BaInSn (P6_3/mmc); r²SCAN; magnetic moment 0.00 μB/atom
SrYF5 (C2/c), (041) surface; r²SCAN; E_surf 0.60 J/m^2